Calculated properties

LDA (VWN) run on cubic SrAg2In [F-43m, no. 216] finished: N(E) within ~0.2 eV of EF = 0.625 states/eV per atom
MS2 run on monoclinic In2GaP2Bi [Cm, no. 8] finished: N(E) within ~0.2 eV of EF = 0.039 states/eV per atom
r2SCAN+SOC run on tetragonal BaMgAl [I4/mmm, no. 139] finished: N(E) within ~0.2 eV of EF = 0.635 states/eV per atom
rMS-RPBEl run on tetragonal MgAgAs [P4/nmm, no. 129], with the lattice vectors of MgAgSb finished: N(E) within ~0.2 eV of EF = 0.102 states/eV per atom
r2SCAN+D3(BJ)-ATM run on cubic ZrTiMoLi [F-43m, no. 216] finished: N(E) within ~0.2 eV of EF = 0.675 states/eV per atom, average vF = 3.960 10⁵ m/s, isotropically averaged Drude plasma energy = 4.141 eV, ρ0λ averaged over transport directions = 12.00 10⁻¹⁶ Ω m²
optB88-vdW run on hexagonal MnSe2 (manganese diselenide) [P63/mmc, no. 194] (remark: not the ground state; doubtful) finished: N(E) within ~0.2 eV of EF = 0.875 states/eV per atom
r2SCAN+SOC run on tetragonal TiZrCrRu [P4mm, no. 99] finished: N(E) within ~0.2 eV of EF = 0.780 states/eV per atom, largest on-site spin moment = 2.325 μB, largest magnitude of the atomic orbital moment μL = 0.024 μB
r2SCAN+SOC run on Mg3Pd3In [R-3m] finished: N(E) within ~0.2 eV of EF = 0.350 states/eV per atom
DFT-LDA run on rhombohedral Bi [R-3m], +1.6% biaxial strain in the (11-20) plane finished: N(E) within ~0.2 eV of EF = 0.094 states/eV per atom
DFT-LDA run on tetragonal WRu2Ni [I4/mmm, no. 139] finished: N(E) within ~0.2 eV of EF = 1.020 states/eV per atom, average vF = 4.094 10⁵ m/s
DFT (PBEsol) run on tetragonal HfCuZn6 [P4/mmm, no. 123] finished: N(E) within ~0.2 eV of EF = 0.278 states/eV per atom, VRH shear modulus G = 48.34 GPa, Hill-averaged Young's modulus = 127.1 GPa, elastic constant C11 = 198.2 GPa, elastic constant C12 = 52.47 GPa, elastic constant C13 = 94.95 GPa
HISS run on tetragonal Ta2W5 [I4/mmm, no. 139] finished: N(E) within ~0.2 eV of EF = 0.312 states/eV per atom
MS-B86bl run on cubic Au7Ge [Fm-3m, no. 225] finished: N(E) within ~0.2 eV of EF = 0.278 states/eV per atom
r2SCAN meta-GGA run on tetragonal VSb2 (vanadium diantimonide) [I4/mcm, no. 140], under biaxial strain of -3% in the (110) plane finished: N(E) within ~0.2 eV of EF = 0.663 states/eV per atom, energy difference ΔE with respect to the unstrained lattice = 28.44 meV atom⁻¹, avg. in-plane stress (+ = tension) = -8.114 GPa
mBEEF run on hexagonal Ti6ZnAs2 [P-62m, no. 189] finished: N(E) within ~0.2 eV of EF = 0.686 states/eV per atom
vdW-DF3-opt1 run on trigonal Hf2S2SeTe [P3m1, no. 156], with the lattice vectors of Ti2S2SeTe finished: N(E) within ~0.2 eV of EF = 0.275 states/eV per atom